Simulation summary

With r2SCAN+rVV10, we obtain for a Cl atom (in Cl4Si2; bonded to Si, and to Al of the surface; one of 2 alike) of reacted Si2Cl6 (split into Cl4Si2 (on Al and N) and 2 × Cl (on Al)) on clean (10-10)-oriented AlN surface (coverage 1.08 × 10¹⁴ cm⁻²) (remark: other products may be lower) a bond length Cl-Si of 2.15 Å, a bond length Cl-Al (to the surface) of 2.36 Å and a height above the adsorbate-free surface's top heavy atom of 2.1 Å.
With r2SCAN+rVV10, we obtain for a Cl atom (bonded to Si, and to In of the surface) of intact adsorbed SiMe3Cl on clean (110)-oriented InP surface (coverage 0.68 × 10¹⁴ cm⁻²) a bond length Cl-Si of 2.13 Å, a bond length Cl-In (to the surface) of 2.82 Å and a height above the adsorbate-free surface's top heavy atom of 1.6 Å.